First-principles data

Pt_3/H:Si(100)-(2×1), each dimer atom singly H-capped, minimum-energy geometry found, adsorbate–surface reaction allowed / rev-vdW-DF2 (remark: the same calculation in r2SCAN+rVV10 missed its lab check; an atom lies within the surface; another search's cluster is lower in this method; it reacts with the surface, and a lower structure may well be missing) / average adatom–adatom binding energy per atom of the cluster, isolated-adatom reference (positive = attractive): 0.47 eV